Simulation summary

Rh2O3(II), (010) facet, d_slab = 7.7 Å | HSE06 | ionisation energy 5.91 eV
Mo1 Te2 (space group P63mc, no. 186), 2D slab, 1-layer-thick film | r2SCAN+rVV10 | ionisation energy 5.08 eV [measured: Mo1 Te2 (P63/mmc): ionisation energy 4.9 eV ((0001) face, photoemission)]
Mg1 Se2 Te1 Zn2 (space group Imm2, no. 44), (100) facet, d_slab = 4.1 Å | HSE06 | ionisation energy 6.49 eV
CaV2O6 (space group C2/c), (001) surface, 8.3 Å film | r2SCAN+D3(BJ) | ionisation energy 7.04 eV
Bi2Sb2Te3Se3, sheet | HSE06@PBE | ionisation energy 5.47 eV
Ag1 Cu1 S1 (space group Pnma, no. 62), (100) facet, d_slab = 15.9 Å | r2SCAN+D3(BJ)-ATM | ionisation energy 3.40 eV
Lu2O3 (space group R-3c), (0001) surface, 9.8 Å film | HSE06 | ionisation energy 4.33 eV
ordered InP0.4As0.6 (space group C2, no. 5), (100) facet, d_slab = 9.5 Å | HISS | ionisation energy 5.00 eV
Ag1 Cl6 Cs2 Ir1 (space group Fm-3m, no. 225), (110) facet, d_slab = 10.7 Å | r²SCAN | ionisation energy 5.65 eV
Pb4SnTe5 (space group I4/mmm), (110) surface, 9.6 Å film | HSE06 | ionisation energy 4.63 eV
Bi1 Sb1 Sc2 Te6 (space group Cm, no. 8), 2D slab, 1-layer-thick film | TASK (remark: doubtful) | ionisation energy 5.37 eV
Al2 As3 Ga1 (space group P63mc, no. 186), (10-10) facet, d_slab = 10.4 Å | PBEsol+D3(BJ) | ionisation energy 5.12 eV
Ba1 Se4 Ti1 Zn1, slab model of the (100) surface, film thickness ~12 Å, plane indexed on the ordered lattice, S replacing the outermost Se atoms | GGA-PBEsol | ionisation energy 5.78 eV
Ag2 Ge1 Hg1 S2 Te2 (space group Fmm2, no. 42), (110) facet, d_slab = 6.0 Å | LDA | ionisation energy 5.65 eV
Hg3 Mg1 Se1 Te3 (space group R3m, no. 160), (11-20) facet, d_slab = 6.8 Å | WC | ionisation energy 5.22 eV
Li1 Rh1 Se2 (space group P-3m1, no. 164), (10-10) facet, d_slab = 6.5 Å | MS2 | ionisation energy 5.56 eV
Se1 Te1 W1 (space group Pmmn, no. 59), 2D slab, 2-layer slab | r2SCAN+rVV10 | ionisation energy 4.99 eV
ordered Si0.5Ge0.5 (space group Fmmm, no. 69), (001) facet, 14.6 Å slab, dangling bonds saturated with H | r2SCAN+SOC | ionisation energy 4.38 eV
Hf3 S2 Se1 Te3, neutral Se_Te in a sheet, periodic cell with 36 atoms | TASK | ionisation energy 5.06 eV
γ-PdCl2, 2D slab, 4-layer slab | mTASK | ionisation energy 6.70 eV
Ag2 Ca1 F8 Ge1 (space group Cmmm, no. 65), (010) facet, d_slab = 3.8 Å | r²SCAN | ionisation energy 6.61 eV
I6 Lu1 Sb1 (space group C2, no. 5), 2D slab, 1-layer-thick film | optB88-vdW | ionisation energy 6.34 eV
I3 Rb1 Zn1 (space group C2/m, no. 12), (001) facet, d_slab = 11.7 Å | LDA | ionisation energy 5.89 eV
Al2 As2 In3 P3 (space group Imm2, no. 44), (100) facet, d_slab = 6.1 Å | GGA-PBEsol | ionisation energy 5.08 eV